{"compound": "CH3CCH2 adsorbed on tetragonal MoSi2(110) with mixed Mo/Si termination", "method": "optB88-vdW//rev-vdW-DF2", "remark": "the same calculation in rev-vdW-DF2 missed its lab check", "formation energy (against CH4(g) and H2(g)) [eV]": 2.10}
{"compound": "bare, unpassivated (110) RuAl", "system": "surface Al atom (bonded to 6 Ru and 4 Al, and to Cl of the adsorbate; 0.1 Å below the adsorbate-free surface's top heavy atom; one of 3 alike) beside reacted Si2Cl6 (split into Cl3Si2 (on Ru) and 3 × Cl (on Al and Ru)), coverage 1.00 per nm²", "method": "r2SCAN ΔSCF on r2SCAN+rVV10 geometries", "remark": "its lab check passed, but had no case like this; its calibration, in a metal, may not carry over; other products may be lower", "core-level Al 2p3/2 binding energy (from the Fermi level, calibrated to one measured line) [eV]": 72.24}
{"compound": "reaction 2 Al3Ti(s) + AlH(CH3)2(g) → 2 TiC(s) + 7 Al(s) + 7/2 H2(g)", "method": "RPBE//rev-vdW-DF2", "remark": "this method missed its lab check, putting depositions too far uphill", "electronic reaction energy [eV]": 0.67, "reaction free energy with each gas at 1 bar (200 °C) [eV]": -0.97, "reaction free energy with each gas at 1 bar (300 °C) [eV]": -1.21, "reaction free energy with each gas at 1 bar (400 °C) [eV]": -1.44}
{"compound": "2H-molybdenum diselenide", "system": "Sb atom occupying a Mo lattice site (Sb_Mo)", "method": "r2SCAN+rVV10 with HSE06 band edges", "remark": "such peaks were too low in GaN; this method missed its lab check on levels", "emission peak if radiative (electron capture at charge 0) [eV]": 0.85}
{"compound": "gas-phase formation of Al(SiH3)(CH3)2 and SiH3Cl from Al(CH3)2Cl and Si2H6 by silylation", "method": "ωB97M-V//ωB97X-D3(BJ)", "remark": "not checked against measurements", "reaction enthalpy at 298 K [kJ/mol]": 84.4, "Gibbs energy of reaction at 100 °C and 1 bar [kJ/mol]": 79.8, "Gibbs energy of reaction at 200 °C and 1 bar [kJ/mol]": 79.1, "Gibbs energy of reaction at 300 °C and 1 bar [kJ/mol]": 78.5, "Gibbs energy of reaction at 400 °C and 1 bar [kJ/mol]": 78.0}
{"compound": "Ca2HfO4 member of the Ruddlesden-Popper homologous series", "system": "(001) film at +2% biaxial strain, space group Pbca, the ideal Ruddlesden-Popper cell's axes a ≤ b, single domain at 0 K and fixed strain", "method": "DFT-PBEsol", "remark": "not checked against measurements", "mean static permittivity": 21.6, "static permittivity normal to the film": 13.6, "static permittivity along a": 25.6, "static permittivity along b": 25.6, "static permittivity along c": 13.6}
{"compound": "hexagonal gallium nitride", "system": "As atom occupying a N lattice site neighboring a B atom occupying a Ga lattice site (As_N–B_Ga), in its lowest form at each charge", "method": "DFT-HSE06", "remark": "not checked against measurements", "relaxation volume (charge 0) [Å³]": 4.4, "slope of the formation energy with tensile biaxial strain in the (001) plane (charge 0) [meV/%]": -89, "slope of the formation energy with tensile strain under uniaxial stress along [100] (charge 0, minimum over orientations) [meV/%]": -50, "slope of the formation energy with tensile strain under uniaxial stress along [100] (charge 0, maximum over orientations) [meV/%]": 9}
{"compound": "the gas-phase dissociative electron attachment e⁻ + VBr4 → VBr3⁻ + Br", "method": "ωB97M-V//ωB97X-D3(BJ)", "remark": "not checked against measurements; unsure, as CCSD(T) disagrees", "thermochemical threshold energy at 0 K [eV]": -1.23}
{"compound": "magnesium oxide", "space_group": "Fm-3m", "system": "Mn atom occupying a Mg lattice site (Mn_Mg), in its lowest form at each charge", "method": "DFT-HSE06", "remark": "the supercell may bias an open shell's anisotropy; not checked against measurements", "isotropic principal value of the elastic dipole (positive if it expands the crystal) (charge +2, Fermi level at the valence band top) [eV]": 0.4}
{"compound": "La on Si's site in a stack of amorphous SiO2 between TiN(001) electrodes with 1.7 more O per nm²", "system": "9.8 Å from the electrode's outer plane at interface 2, in the amorphous SiO2, at a site bonded to 4 O, 8.6×10¹³ per cm²", "method": "DFT-r2SCAN", "remark": "one site in one model; includes another atom's leaving its site; includes a wider rearrangement of the stack; not checked against measurements", "formation energy at the electrode's Fermi level (against double hcp La and Si) [eV]": -1.06}
{"compound": "amorphous InGaZnO4 of low density (5.53 g/cm³)", "system": "H atom (neighbours Ga at 1.60 Å (which has 3 O), In at 2.15 Å (5 O); nearest O at 2.61 and 2.71 Å) at an O vacancy holding one H (charge +1; as H on metal; the missing O was bonded to 1 In and 2 Ga; nearest metals Ga at 1.7 Å, In at 2.2 Å, Ga at 2.5 Å, Zn at 3.0 Å and Ga at 3.5 Å)", "method": "DFT-r2SCAN", "remark": "such values missed their lab check, which had only other elements; a learned potential made the glass", "quadrupole coupling C_Q of ²H [MHz]": 0.070, "field-gradient asymmetry η": 0.20}
{"compound": "amorphous indium-gallium oxide (1:2 In:Ga)", "system": "Ga atom (bonded to 4 O; 3.97 Å from the defect) at an O vacancy (charge +2; the missing O was bonded to 4 Ga; nearest metals Ga at 2.1 Å, Ga at 2.1 Å, Ga at 2.1 Å, Ga at 2.2 Å and Ga at 3.3 Å)", "method": "LAK on r2SCAN geometries", "remark": "such values missed their lab check; a learned potential made the glass", "quadrupole coupling C_Q of ⁷¹Ga [MHz]": -11.8}
{"compound": "short-circuited SrRuO3/BaTiO3/SrRuO3 (001) capacitor with a tetragonal P4mm film and RuO2-terminated electrodes", "system": "17 cation planes thick, ending in BaO, cubic perovskite SrRuO3 strained to fit the film, abrupt single-domain model, with Ca in place of all the outermost cations at its top interface, polarized toward the top interface", "method": "r2SCAN+rVV10", "remark": "not checked against measurements", "out-of-plane zero-field polarization of the structure in the film's middle [μC/cm²]": 23.5, "out-of-plane strain in the film's middle (relative to the bulk at the same in-plane lattice) [%]": -0.8, "mean out-of-plane polar cation-anion offset in the bulk [Å]": 0.14}
{"compound": "indium phosphide", "space_group": "F-43m", "system": "under a constant hydrostatic pressure of 4 GPa, in tension along [111], other stresses relaxed, stress and strain counted from the hydrostatic state", "method": "DFT-r2SCAN", "distance between the In-P neighbours that the load stretches most (at 0% tensile strain) [Å]": 2.513, "distance between the In-P neighbours that the load stretches most (at 1% tensile strain) [Å]": 2.523, "distance between the In-P neighbours that the load stretches most (at 2.5% tensile strain) [Å]": 2.538, "distance between the In-P neighbours that the load stretches most (at 5% tensile strain) [Å]": 2.567, "distance between the In-P neighbours that the load stretches most (at 7.5% tensile strain) [Å]": 2.605, "distance between the In-P neighbours that the load stretches most (at 10% tensile strain) [Å]": 2.648}
{"compound": "amorphous SiO2 with an areal fluorine density of 4.1 atoms/nm²", "system": "etch step (*O)2SiF2 + CF2(g) → (*O)SiF2-CF2-*O (CF2 inserting into the Si-O back bond), at a site with one Si that starts bonded to F at 1.56, F at 1.58, O at 1.60 and O at 1.61 Å, whose 1.61 Å bond breaks, 1.45 nm² cell", "method": "RPBE//r2SCAN+rVV10", "remark": "not checked against measurements; one patch of a glass that a learned potential made; one site of one small amorphous model; the surface is metastable, as it has a lower form", "adsorption energy before reaction (negative if bound) [eV]": 0.41, "reaction energy (from the separated reactants to the product) [eV]": -0.19, "reaction energy (from the separated reactants to the product, at the best site found) [eV]": -0.44}
{"compound": "surface step AlH3(N(CH3)3)* → AlH2(N(CH3)3)* + H* on the W(110) surface", "method": "rev-vdW-DF2", "remark": "it probably has a faster way to split", "Al-H distance in the transition state (breaking bond) [Å]": 2.06, "magnitude of the transition state's imaginary frequency (rigid slab) [cm-1]": 461, "net Bader charge on the adsorbate in the transition state [e]": 0.11, "zero-point correction to the forward barrier [eV]": -0.05}
{"compound": "CHC adsorbed on Rh(111) already carrying 4.0 CO adsorbates per square nanometre", "system": "1.01 nm² cell", "method": "RPBE//rev-vdW-DF2", "remark": "the same calculation in rev-vdW-DF2 missed its lab check on clean surfaces", "formation energy (against CH4(g) and H2(g)) [eV]": 3.33, "change in adsorption energy from the clean surface (positive if weaker) [eV]": 0.12}
{"compound": "amorphous ZrO2 on amorphous Al2O3", "system": "O atom (bonded to 4 Zr at 2.12 to 2.29 Å; 4.4 Å into the amorphous ZrO2 from the interface) in a stack", "method": "DFT-HSE06", "remark": "one small model of the interface", "intrinsic-atomic-orbital (IAO) charge of O (ground state) [e]": -0.80}
{"compound": "pristine (100) surface of TiN", "system": "MoCl5 adsorbed on a full inhibitor layer of thiophene (bound by thiophene → C4H3S* + ½ H2; 3.9 per nm²), less one molecule per cell,, 1.78 nm² cell", "method": "transition-state theory on r2SCAN+rVV10", "remark": "not checked against measurements; its electronic state is in doubt; with estimated vibrations", "Arrhenius activation energy of molecular desorption (400 °C) [eV]": 3.90, "log10 of the prefactor of molecular desorption in s⁻¹ (400 °C)": 19.3, "log10 of the rate constant of molecular desorption in s⁻¹ (250 °C)": -18.3, "log10 of the rate constant of molecular desorption in s⁻¹ (400 °C)": -9.9, "log10 of the rate constant of molecular desorption in s⁻¹ (550 °C)": -4.6}
{"compound": "the gas-phase reaction ZnCl(NEtMe) → ZnHCl + MeN=CHMe", "method": "CCSD(T)//PBE0-D3(BJ)", "remark": "not checked against measurements", "reaction enthalpy at 298 K [kJ/mol]": 87.4}
{"compound": "diamond cubic Si", "space_group": "Fd-3m", "system": "Zn on Si's site next to interstitial Fe, charge 0, spin 2, about Cs symmetry, nucleus: Fe with 1 Zn at 2.41 Å and 9 Si at 2.48 to 2.91 Å, part of the defect and with the most spin", "method": "r2SCAN on HSE06 geometries", "remark": "transition-metal guests' couplings missed their lab check; the orbital term is left out, and may be large", "isotropic ⁵⁷Fe hyperfine coupling a [MHz]": -6.62, "axial ⁵⁷Fe hyperfine coupling b (A∥ = a + 2b) [MHz]": -1.45}
{"compound": "cleavage of adsorbed CH3C(CH2)CH2 into a surface-bound trimethylenemethane ligand and one hydrogen adatom on Ru(10-11)", "system": "tmm: trimethylenemethane", "method": "r2SCAN+rVV10//rev-vdW-DF2", "remark": "not checked against measurements", "reaction energy (each species adsorbed separately) [eV]": -0.44}
{"compound": "uncovered AlN(10-10) substrate", "system": "recoil ejection of N from the surface, kick along the outward normal to the N atom, which has 3 N-Al bonds to the surface and is outermost, 0.93 nm² cell at 0 K, one trajectory after a recoil of 11.28 eV", "method": "r2SCAN molecular dynamics", "magnetic moment within the N's atomic spheres (at 51.02 fs) [μB]": 1.77, "magnetic moment within the N's atomic spheres (at 61.87 fs) [μB]": 1.83, "magnetic moment within the N's atomic spheres (at 75.2 fs) [μB]": 1.88}
{"compound": "a-Al2O3 with an OH site density of 7.2 sites/nm²", "system": "inhibitor layer of trichloro(propyl)silane (bound by Si(nPr)Cl3 + H* → SiC3H7Cl2* + HCl), 1.11 nm² cell, 0.9 molecules per nm²", "method": "r2SCAN+rVV10", "remark": "one patch of a glass that a learned potential made; the slab has a lower form", "mean length of the Si-O bonds to the surface [Å]": 1.57, "mean Bader charge of a molecule's largest adsorbed fragment [e]": 0.80, "change in the cell's dipole moment from the uninhibited surface (positive if its positive end points outward) [e Å]": -0.08}